Calculated properties

Compound	Space group	Functional	Result
monoclinic Eu$_{2}$MoO$_{6}$Sc	P2$_{1}$/c, #14	r2SCAN+U	magnetization 1.37 T; DOS spin polarization at E$_{F}$ 100 %
monoclinic Cl$_{4}$Cs$_{2}$NpO$_{2}$	C2/m, #12	r2SCAN+U	magnetization 0.044 T
Cs2Ni3PdF12	R-3m	r2SCAN+U	magnetization 0.084 T
tetragonal Ge$_{4}$NbNi$_{2}$Zr	P4mm, #99	DFT (r2SCAN)	magnetization 0.13 T; DOS spin polarization at E$_{F}$ -8 %
Fe7Ge	I4/mmm	DFT (r2SCAN)	magnetization 2.23 T; DOS spin polarization at E$_{F}$ -32 %
monoclinic Br$_{6}$CaU	C2/c, #15	r2SCAN+rVV10	magnetization 0.082 T
hexagonal Co$_{7}$Cr	P-6m2, #187	DFT (r2SCAN)	magnetization 1.09 T; DOS spin polarization at E$_{F}$ -63 %
triclinic CuF$_{6}$Si	P-1, #2	DFT (r2SCAN)	magnetization 0.13 T